Computed values

## BCl₃(PH₃)(g) dissociating to BCl₃(g) and PH₃(g)
r2SCAN-D4//ωB97X-D3(BJ) results
remark: not checked against measurements
BDE(0 K): 0.24 eV

## single-layer Ga₂S₃ with an α-In₂Se₃-type structure, subjected to -1% biaxial strain, after structural optimization of a polar input geometry, tetracoordinate metal beneath hexacoordinate metal
r2SCAN+rVV10 results
remark: not checked against measurements
VBM with respect to the top-side vacuum level (at 0.27 of the way from Γ to M): -7.089 eV
CBM at M vs. vacuum (top surface): -4.949 eV

## the reaction CH3CH(CH3)NC* + O* → CH3CH(CH2)NC* + OH* on Ni(111)
harmonic transition-state theory on rev-vdW-DF2 results
remark: this method missed its lab check on barriers
log10(k_f/s⁻¹) at 200 °C, per site at unit coverages: -2.8
log10(k_f/s⁻¹) at 300 °C, per site at unit coverages: -0.2
log10(k_f/s⁻¹) at 400 °C, per site at unit coverages: 1.6
lg(k_rev/s⁻¹) at 300 °C, site-normalised, unit coverages: 5.2

## 6R-CaSi2 (R-3m)
RPBE + Boltzmann transport results
remark: the same calculation in r2SCAN missed its lab check
electron-phonon resistivity at 373 K along [100]: 38.9 μΩ·cm
c-axis phonon-limited resistivity at 373 K: 38.7 μΩ·cm
average electrical resistivity over crystal directions at 373 K, phonon scattering only: 38.9 μΩ·cm

## non-crystalline Ga-Zn oxide of metal composition Ga:Zn = 1:1, Zn atom (bonded to 4 O; 3.66 Å from the defect) at an O vacancy (charge 0; the missing O was bonded to 2 Ga and 1 Zn; nearest metals Zn at 1.6 Å, Ga at 1.6 Å, Ga at 2.7 Å, Zn at 3.7 Å and Ga at 3.7 Å)
LAK on r2SCAN geometries results
remark: such values missed their lab check; a learned potential made the glass
nuclear quadrupole coupling constant C_Q of ⁶⁷Zn: 13.3 MHz

## cubic AlIr (Pm-3m), freestanding 1.06-nm-thick (110)-oriented thin film, 5 atomic layers thick, top surface covered by an ordered oxygen overlayer at 7.9 atoms nm⁻², T = 300 K, current ∥ [001]
PBEsol + non-self-consistent spin-orbit coupling on rescaled r2SCAN geometries results
remark: not checked against measurements
ballistic conductance per unit width for a Fermi level shift of -0.2 eV: 9.80 G₀/nm
ballistic conductance per unit width for a Fermi level shift of -0.1 eV: 9.85 G₀/nm
ballistic conductance per unit width for a Fermi level shift of +0.1 eV: 9.76 G₀/nm
ballistic conductance per unit width for a Fermi level shift of +0.2 eV: 9.43 G₀/nm

## non-crystalline In-Zn oxide of metal composition In:Zn = 1:1, In atom (neighbours O at 2.09, 2.19, 2.21, 2.28, 2.29 and 2.30 Å; nearest metal In at 3.22 Å; 4.86 Å from the defect) at an O vacancy (charge +1; the missing O was bonded to 4 In; nearest metals In at 2.1 Å, In at 2.3 Å, In at 2.4 Å, In at 2.4 Å and Zn at 3.3 Å)
r²SCAN results
remark: a learned potential made the glass; it may ionize in a larger cell; this form is never the stable one in HSE06
atomic s spin population ρ_s in the PAW sphere: 0.005 electrons
spin-up minus spin-down p occupancy of the atom's PAW sphere: 0.002 electrons
n_d↑ − n_d↓ in the atom's PAW sphere: 0.000 electrons

## gaseous [MoH4]2
ωB97M-V//PBE0-D3(BJ) results
remark: spin-contaminated
ground-state 2S+1: 1